Simulation summary

## ScRu2 (space group P6_3/mmc)
r2SCAN meta-GGA results
dω_max/dP: 3.4 cm-1/GPa
mode gamma of the highest-energy phonon: 2.32
lowest Grüneisen parameter among modes from 50 cm-1 upward: -0.5
bulk modulus B: 205 GPa